First-principles data

| compound | symmetry | case | theory | result |
|---|---|---|---|---|
| WRu3 | Pmmn | - | GGA-PBEsol | lowest zone-centre optic mode frequency (negative when imaginary) 113.9 cm-1; λe-ph 0.656; electron MFP at 300 K 3.507 nm |
| Cu3Au-type TiIr3 | - | -2% (111) biaxial strain | r2SCAN meta-GGA | lowest zone-centre optic mode frequency (negative when imaginary) 132.5 cm-1 |
| SrNiCu2 | R3m, rhombohedral | - | N12 | lowest zone-centre optic mode frequency (negative when imaginary) 73.21 cm-1 |
| ordered Cd0.2Hg0.8Se0.6Te0.4 | Imm2, orthorhombic | ε_biax = +1.6% in the (001) plane, all other strains zero | PET-OMat-S (machine-learned potential) | lowest zone-centre optic mode frequency (negative when imaginary) 22.13 cm-1 |
| Li2AgInCl6 | R3, rhombohedral | - | GGA-PBEsol | lowest zone-centre optic mode frequency (negative when imaginary) 40.68 cm-1; average electronic part of the relative permittivity 3.811; long-wavelength refractive index n∞ averaged over polarisation directions 1.952 |
| MoHf2C3 | P3m1, trigonal | - | r2SCAN meta-GGA | lowest zone-centre optic mode frequency (negative when imaginary) 59.90 cm-1 |
| Pt3Ni2In | P4/mmm, tetragonal | lattice parameters set to Pt3Ni2Au values | GGA-PBEsol | lowest zone-centre optic mode frequency (negative when imaginary) 59.55 cm-1 |
| TiAgSn | P63/mmc, hexagonal | - | MACE-MPA-0 (machine-learned potential) | lowest zone-centre optic mode frequency (negative when imaginary) 14.59 cm-1 |